Simulation summary

[scalar-relativistic r2SCAN] Y–Pb pair (neutral atoms, isolated), Y → Pb (at rest), vs. E_lab, classical scattering on the repulsive part of V(r), lowest state found (remark: not checked against measurements): cross-section for nuclear stopping at an energy of 143 eV = 348 eV Å², cross-section for nuclear stopping at an energy of 429 eV = 656 eV Å², cross-section for nuclear stopping at an energy of 1429 eV = 1240 eV Å², cross-section for nuclear stopping at an energy of 4287 eV = 2040 eV Å²
[scalar-relativistic r2SCAN] an isolated pair of neutral Be and La atoms, lowest electronic state found, classical scattering by the repulsive part of the potential, Be striking La at rest, by laboratory energy (remark: not checked against measurements): cross-section for nuclear stopping at an energy of 106 eV = 33.2 eV Å², cross-section for nuclear stopping at an energy of 319 eV = 52.5 eV Å², cross-section for nuclear stopping at an energy of 1065 eV = 77.7 eV Å², cross-section for nuclear stopping at an energy of 3195 eV = 95.8 eV Å²
[scalar-relativistic r2SCAN] Ni–Sr pair (neutral atoms, isolated), Ni → Sr (at rest), vs. E_lab, classical scattering on the repulsive part of V(r), lowest state found (remark: not checked against measurements): cross-section for nuclear stopping at an energy of 167 eV = 295 eV Å², cross-section for nuclear stopping at an energy of 501 eV = 567 eV Å², cross-section for nuclear stopping at an energy of 1670 eV = 1080 eV Å², cross-section for nuclear stopping at an energy of 5010 eV = 1690 eV Å²
[scalar-relativistic r2SCAN] an isolated pair of neutral Fe and I atoms, lowest electronic state found, classical scattering by the repulsive part of the potential, Fe striking I at rest, by laboratory energy (remark: not checked against measurements): cross-section for nuclear stopping at an energy of 144 eV = 273 eV Å², cross-section for nuclear stopping at an energy of 432 eV = 516 eV Å², cross-section for nuclear stopping at an energy of 1440 eV = 921 eV Å², cross-section for nuclear stopping at an energy of 4320 eV = 1460 eV Å²
[scalar-relativistic r2SCAN] Sn–Sb pair (neutral atoms, isolated), Sn → Sb (at rest), vs. E_lab, classical scattering on the repulsive part of V(r), lowest state found (remark: not checked against measurements): cross-section for nuclear stopping at an energy of 197 eV = 547 eV Å², cross-section for nuclear stopping at an energy of 592 eV = 1080 eV Å², cross-section for nuclear stopping at an energy of 1975 eV = 2050 eV Å², cross-section for nuclear stopping at an energy of 5925 eV = 3310 eV Å²
[scalar-relativistic r2SCAN] Zn–Hg pair (neutral atoms, isolated), Hg → Zn (at rest), vs. E_lab, classical scattering on the repulsive part of V(r), lowest state found (remark: not checked against measurements): cross-section for nuclear stopping at an energy of 407 eV = 721 eV Å², cross-section for nuclear stopping at an energy of 1220 eV = 1390 eV Å², cross-section for nuclear stopping at an energy of 4068 eV = 2590 eV Å², cross-section for nuclear stopping at an energy of 12204 eV = 4330 eV Å²
[scalar-relativistic r2SCAN] In–Ba pair (neutral atoms, isolated), Ba → In (at rest), vs. E_lab, classical scattering on the repulsive part of V(r), lowest state found (remark: not checked against measurements): cross-section for nuclear stopping at an energy of 220 eV = 645 eV Å², cross-section for nuclear stopping at an energy of 659 eV = 1210 eV Å², cross-section for nuclear stopping at an energy of 2196 eV = 2290 eV Å², cross-section for nuclear stopping at an energy of 6588 eV = 3680 eV Å²
[scalar-relativistic r2SCAN] Ti–Bi pair (neutral atoms, isolated), Bi → Ti (at rest), vs. E_lab, classical scattering on the repulsive part of V(r), lowest state found (remark: not checked against measurements): cross-section for nuclear stopping at an energy of 537 eV = 824 eV Å², cross-section for nuclear stopping at an energy of 1610 eV = 1510 eV Å², cross-section for nuclear stopping at an energy of 5366 eV = 2690 eV Å², cross-section for nuclear stopping at an energy of 16098 eV = 4280 eV Å²
[scalar-relativistic r2SCAN] Sb–Pt pair (neutral atoms, isolated), Pt → Sb (at rest), vs. E_lab, classical scattering on the repulsive part of V(r), lowest state found (remark: not checked against measurements): cross-section for nuclear stopping at an energy of 260 eV = 700 eV Å², cross-section for nuclear stopping at an energy of 781 eV = 1400 eV Å², cross-section for nuclear stopping at an energy of 2602 eV = 2700 eV Å², cross-section for nuclear stopping at an energy of 7807 eV = 4560 eV Å²
[scalar-relativistic r2SCAN] Si–Mn pair (neutral atoms, isolated), Si → Mn (at rest), vs. E_lab, classical scattering on the repulsive part of V(r), lowest state found (remark: not checked against measurements): cross-section for nuclear stopping at an energy of 151 eV = 201 eV Å², cross-section for nuclear stopping at an energy of 453 eV = 360 eV Å², cross-section for nuclear stopping at an energy of 1511 eV = 564 eV Å², cross-section for nuclear stopping at an energy of 4534 eV = 765 eV Å²
[scalar-relativistic r2SCAN] Mn–Cs pair (neutral atoms, isolated), Cs → Mn (at rest), vs. E_lab, classical scattering on the repulsive part of V(r), lowest state found (remark: not checked against measurements): cross-section for nuclear stopping at an energy of 342 eV = 638 eV Å², cross-section for nuclear stopping at an energy of 1026 eV = 1190 eV Å², cross-section for nuclear stopping at an energy of 3419 eV = 2130 eV Å², cross-section for nuclear stopping at an energy of 10258 eV = 3360 eV Å²
[scalar-relativistic r2SCAN] Br–Sn pair (neutral atoms, isolated), Sn → Br (at rest), vs. E_lab, classical scattering on the repulsive part of V(r), lowest state found (remark: not checked against measurements): cross-section for nuclear stopping at an energy of 249 eV = 594 eV Å², cross-section for nuclear stopping at an energy of 746 eV = 1120 eV Å², cross-section for nuclear stopping at an energy of 2486 eV = 2090 eV Å², cross-section for nuclear stopping at an energy of 7457 eV = 3270 eV Å²